- aqueous conversion of [BOF(OH)2]²⁻ (tetrahedral, singlet) to [BO2F]²⁻ (trigonal planar, singlet), balanced by liquid water: PBE0-D3(BJ)/SMD//B3LYP-D4 with no outer waters (remark: not checked against measurements) standard Gibbs energy change at 25 °C -0.6 kJ/mol
- the Σ39 (752)[-111] symmetric tilt grain boundary in CsCl-type RhAl: r²SCAN + Landauer transport (remark: this method missed its lab check on pure metals' clean boundaries) specific resistance 4.84 fΩ m², average probability of electron reflection 67.2 %, Landauer conductance per unit area 0.1387 ×10¹⁵ S/m²
- amorphous In-Zn mixed oxide with a molar In-to-Zn ratio of 1:3, O atom (bonded to 2 In and 2 Zn; 3.50 Å from the defect) at an O vacancy (charge +2; the missing O was bonded to 1 In and 3 Zn; nearest metals Zn at 2.1 Å, In at 2.2 Å, Zn at 2.3 Å, Zn at 2.4 Å and In at 3.4 Å): r²SCAN (remark: not checked against measurements; a learned potential made the glass; includes a lasting rearrangement of the glass; without the cell's charged background, about 0.2 eV higher per unit of positive charge; with the core hole its sign may differ) initial-state oxygen 1s core-electron binding energy minus its mean value in the film without defects 0.02 eV, change in the atom's initial-state O 1s binding energy on introducing the defect -0.06 eV
- non-crystalline HfO2 with 6.7 surface OH groups per square nanometer, reaction O-H* + Ru(EtCp)2 → O-Ru(EtCp)* + EtCpH (Ru(EtCp)2 = bis(ethylcyclopentadienyl)ruthenium) at a full inhibitor layer of ethanol (bound by EtOH + OH* → C2H5O* + H2O; 5.9 per nm²), less one molecule per cell,, 1.19 nm² cell: HSE06-D3(BJ)//r²SCAN+rVV10 (remark: not checked against measurements; an unconfirmed saddle; one patch of a glass that a learned potential made) apparent barrier (transition state vs. separated reactants) 1.98 eV, activation energy from the adsorbed state 2.96 eV, shift of the transition-state energy by the inhibitor, inhibited less uninhibited surface, each at its best site 1.25 eV
- gas-phase dissociative ionization e⁻ + Mo(MeCp)(CO)(NO) → Mo(CO)(NO) + MeCp⁺ + 2 e⁻: PBE0-D3(BJ)//ωB97X-D3(BJ) (remark: not checked against measurements; the double hybrid and the other functionals disagree; a ground state's spin is unsure) 0 K thermochemical limit for the reaction 12.29 eV
- orthorhombic (oIII, Pca2_1) ZrO2 with 3.12% of its oxygen sites left vacant without charge compensation, stress-free, Zr32O62 cell, uniform polarization reversal with the polar and spacer layers swapping roles: LDA (remark: not checked against measurements; an electronic state is unsure) ΔE(reversed − initial), same dopant site occupancy 11.3 meV per formula unit
- amorphous InGaZnO4 of low density (4.75 g/cm³), O atom (bonded to 1 Ga and 2 Zn; 2.92 Å from the defect) at interstitial H (charge +1; as a hydroxyl; nearest metals Zn at 2.4 Å, Ga at 2.5 Å, Zn at 2.7 Å, Zn at 3.3 Å and Zn at 3.3 Å): HSE06 on r²SCAN geometries (remark: such values missed their lab check; a learned potential made the glass; includes a lasting rearrangement of the glass) ¹⁷O QCC (C_Q) 5.92 MHz
- Ta(NMe2)5 adsorbed on Si(100)-(2×1), with one Cl on each dimer atom, coverage 0.85 per nm², intact: r²SCAN+rVV10 (remark: the gap nearly closes, so it's sensitive to the cell and method) closest nonbonded contact between adsorbate H and surface Cl 2.72 Å, largest Δr(Ta–N) upon adsorption 0.012 Å
- dried amorphous SiO2, with strained, exposed Si and 1.4 free OH per nm², reaction [C6H5N]H* + MoO2Cl2 → [C6H5N]MoO2Cl* + HCl at a full inhibitor layer of aniline (bound by aniline → C6H6N* + H*; 1.4 per nm²), 1.45 nm² cell, gas at 10 Pa: transition-state theory on r²SCAN+rVV10 (remark: not checked against measurements; one patch of a glass that a learned potential made; the slab has a lower form; with estimated vibrations) log10 of the net rate per site in s⁻¹ at 250 °C, ignoring competing reactions -6.3, log10 of the net rate per site in s⁻¹ at 400 °C, ignoring competing reactions -5.2, log10 of the net rate per site in s⁻¹ at 550 °C, ignoring competing reactions -4.4
- 4H-silicon carbide, Fe-for-Si substitution, 4H polytype, charge +2, spin 1, on the hexagonal site of Si, about C3v symmetry, nucleus: Si with 4 C at 1.87 to 1.93 Å, 3.11 Å from the atom with the most spin, mean of 3 alike: HSE06 (remark: may be spin-contaminated) net unpaired spin inside the atomic Voronoi polyhedron 0.011 electrons, s contribution to the site's PAW-sphere spin magnetisation 0.002 electrons, p-orbital spin population in the atom's PAW sphere 0.007 electrons, d contribution to the site's PAW-sphere spin magnetisation -0.001 electrons
- gas-phase dissociation SiMe2(OH)2 → SiMe(OH)2 + CH3: r²SCAN-D4//ωB97X-D3(BJ) (remark: not checked against measurements) ΔE_diss(0 K) 3.72 eV
- amorphous SiO2 with one OH group to six Si (modelled as Si36O75H6), reaction Si-OH + NH3 → Si-NH2 + H2O of one molecule with one Si-OH bond, at one 1.61 Å bond picked for a low transition state, with the attacked Si bonded to 4 O, and the leaving O to 1 H and 1 Si at an angle of 125° to the bond, at the transition state: r²SCAN+rVV10 (remark: the glass is a bond-switching model) leaving-group distance d(Si–O_lg) at the attacked Si 2.29 Å, distance between the attacked Si and the N of the molecule 1.84 Å, distance of the transferred hydrogen atom from the molecule's nitrogen atom 1.03 Å, distance between the leaving-group oxygen and the transferring hydrogen 1.94 Å
- α-alumina (R-3c), In-for-Al substitution, charge +1, spin 1/2, about C1 symmetry, nucleus: In with 6 O at 1.99 to 2.37 Å, part of the defect, 2.37 Å from the atom with the most spin: HSE06 (remark: the isotropic part lacks core polarization) A_iso(¹¹⁵In) -160 MHz, ¹¹⁵In anisotropic HF coupling A_aniso (A∥ = A_iso + 2A_aniso) 4.49 MHz
- CH2NH(ads) → CH2(ads) + NH(ads) on mixed-terminated (Ni/Si) NiSi(111): rev-vdW-DF2 (remark: not checked against measurements) energy change of the surface reaction, each species adsorbed on its own -0.30 eV
- amorphous In-Ga mixed oxide with a molar In-to-Ga ratio of 2:1, O atom (bonded to 1 In and 2 Ga; 2.81 Å from the defect) at interstitial H (charge -1; as H on metal; nearest metals In at 1.9 Å, Ga at 2.4 Å, In at 2.6 Å, Ga at 2.9 Å and In at 3.0 Å): HSE06 on r²SCAN geometries (remark: such values missed their lab check; a learned potential made the glass; usually not the lowest form at this charge) ¹⁷O QCC (C_Q) -4.69 MHz
- crystalline BeCl2, chain structure, space group Ibam, 2 formula units per primitive cell: r²SCAN-D4//rev-vdW-DF2 (remark: the same calculation in rev-vdW-DF2 missed its lab check on differences between like compounds; melting and decomposition are ignored) vapour pressure at 25 °C expressed as log₁₀(p/Pa) -8.2, vapour pressure at 250 °C expressed as log₁₀(p/Pa) 1.4, vapour pressure at 300 °C expressed as log₁₀(p/Pa) 2.6, vapour pressure at 350 °C expressed as log₁₀(p/Pa) 3.6, temperature for a sublimation pressure of 1 Torr 552 K
- Al,Y-codoped polar orthorhombic (Pca2_1) Hf0.5Zr0.5O2 with Al on 6.25% and Y on 6.25% of the cation sites and compensating vacancies on 3.12% of the O sites, stress-free, one quasi-random Hf14Zr14Al2Y2O62 cell, single domain, axis 1 the long one and 3 along the polarization as counted from fluorite: PBEsol (remark: not checked against measurements) elastic constant C11 316 GPa, elastic constant C22 365 GPa, elastic constant C33 349 GPa, elastic constant C23 125 GPa, elastic constant C13 108 GPa, elastic constant C12 138 GPa
- Sc + Ga system (two neutral atoms in free space), lowest electronic state found, relative to the separate atoms: scalar-relativistic r²SCAN (remark: not checked against measurements) interaction energy at a separation of 0.5 Å 1164.9 eV, interaction energy at a separation of 0.6 Å 621.2 eV, interaction energy at a separation of 0.7 Å 361.9 eV, interaction energy at a separation of 0.8 Å 225.9 eV, interaction energy at a separation of 0.9 Å 146.4 eV, interaction energy at a separation of 1 Å 95.94 eV
- HCOOH(a) → COOH(a) + H(a) on the Ru(10-15) facet: harmonic transition-state theory on rev-vdW-DF2 (remark: this method missed its lab check on barriers; the saddle is mainly another motion than the bond's breaking) log10 kf(200 °C) in s⁻¹ 11.6, log10 kf(300 °C) in s⁻¹ 11.9, log10 kf(400 °C) in s⁻¹ 12.1, lg(k_rev/s⁻¹) at 300 °C, site-normalised, unit coverages 5.8, log10 of the probability of reaction per surface impingement from the gas at 300 °C 0.0
- tetragonal WBe12 (I4/mmm), r2SCAN structure: PBEsol + Boltzmann transport with a constant mean free path (remark: the same calculation in r2SCAN missed its lab check; a component's sign depends on the scattering that is assumed) ordinary low-field Hall coefficient RH for B ∥ a at 295 K (negative for electrons) -1.21 ×10⁻¹⁰ m³/C, low-field ordinary Hall coefficient RH at 295 K for B ∥ c 2.12 ×10⁻¹⁰ m³/C, ordinary Hall coefficient R0 in the weak-field limit at 295 K, averaged over directions (negative for electron-like carriers) -0.099 ×10⁻¹⁰ m³/C
- W substituting for Si at the (011) twin boundary in C54 TiSi2, one solute atom per 1.13 nm², with a the shortest axis and c the longest: r²SCAN (remark: not checked against measurements) Rice-Wang change in cleavage work per impurity atom (negative when embrittling), impurity at its minimum-energy site on either cleaved surface -0.61 eV, W_sep(segregated) − W_sep(clean), solute at the lowest-energy site on either fracture surface -0.09 J/m2, solute segregation energy to the free surface of TiSi2, substitutional bulk reference, most favourable site on either fracture surface (negative favours segregation) -0.93 eV
- zincblende Ge0.5Si0.5, Pd-for-Si substitution: HSE06 (remark: less sure for a partly filled d or f shell) E(0/−1) - E_VBM 0.76 eV, E_CBM - E(0/−1) 0.33 eV
- amorphous In-Zn mixed oxide with a molar In-to-Zn ratio of 1:2, In atom (bonded to 5 O; 3.97 Å from the defect) at an O vacancy (charge +2; the missing O was bonded to 4 In; nearest metals In at 2.4 Å, In at 2.4 Å, In at 2.5 Å, In at 2.7 Å and Zn at 3.0 Å): HSE06 on r²SCAN geometries (remark: such values missed their lab check, which had only other elements; a learned potential made the glass; the structure isn't a minimum in HSE06) ¹¹⁵In nuclear quadrupole coupling constant (C_Q) 259 MHz
- dangling bond on an N atom bonded to three Ga, near the Al2SiO5–GaN(0001) interface, 1.1 Å into the GaN from interface 2, the N face, (000-1), of GaN against Al2SiO5, total charge 0, reaction: N• + H2 → N-H + H: r²SCAN (remark: one path at one site in one model; a doubtful saddle; no saddle lies above both ends; the released atom ends up bonded, not free; not checked against measurements) Ea,rev 0.73 eV
- bulk MgCl2 (R-3m), etch reaction MgCl2(s) + 2 HBr(g) → MgBr2(g) + 2 HCl(g): r²SCAN+rVV10 energy of the overall reaction per atom removed 2.52 eV
- bare Pt(111) slab, reaction [C6H6N]H* + Hf(NMe2)4 → [C6H6N]Hf(NMe2)3* + HNMe2 (Hf(NMe2)4 = tetrakis(dimethylamido)hafnium) at a full inhibitor layer of aniline (bound by aniline → aniline*; 1.8 per nm²), 1.67 nm² cell: r²SCAN+rVV10 partial charge of the reacting H atom at the transition state from Bader analysis 0.50 e, partial charge of the reacting Hf atom at the transition state from Bader analysis 2.43 e
- cubic InSb (indium antimonide) (F-43m), substitutional Y on the In site at the (111) intrinsic stacking fault, charge 0: HSE06 on r²SCAN geometries (VASP) (remark: not checked against measurements) ΔE_seg (site adjacent to the fault plane, nearest position, negative = segregation favored) -0.099 eV
- *Al(CH3CH(CH2)CH3)2I → *Al(CH3CH(CH2)CH3)2 + *I on γ-TiAl(110) (Al-terminated): r²SCAN+rVV10//rev-vdW-DF2 (remark: this method puts whole depositions too far uphill; the slab's lower magnetic state isn't used) energy change of the surface reaction, each species adsorbed on its own -0.04 eV
- monoclinic (P21/c) Hf0.5Zr0.5O2 with Al on 12.5% and Ge on 6.25% of cation sites and compensating vacancies on 3.12% of O sites, stress-free, one quasi-random Hf13Zr13Al4Ge2O62 cell: HSE06 on r²SCAN+rVV10 geometries (remark: not checked against measurements; the polar phase is strongly distorted) energy relative to the polar orthorhombic Pca2_1 phase -85.6 meV per formula unit
- the gas-phase dissociative electron attachment e⁻ + BF3(NH3) → BF2(NH3) + F⁻: r²SCAN-D4//ωB97X-D3(BJ) (remark: not checked against measurements) 0 K thermochemical limit for the reaction 3.89 eV
- oxygen vacancy near the Al2O3/Al0.25Ga0.75N(0001) interface, 3.9 Å into the amorphous Al2O3 from interface 2, the N face, (000-1), of Al0.25Ga0.75N against Al2O3, at a site bonded to 4 Al: HSE06 (remark: one site in one model; one charge is only metastable; the glass itself may hold the carrier; a lower structure may be missing; this method missed its lab check) ε(+2/0) − E_VBM, a-Al2O3 4.62 eV, depth of the (+2/0) defect level below the conduction band edge of amorphous Al2O3 0.82 eV
- gas-phase fragmentation of precursor ion FeH(CO)⁺ to product ion FeH⁺ and neutral CO: ωB97M-V//ωB97X-D3(BJ) (remark: not checked against measurements) dissociation energy at 0 K 1.09 eV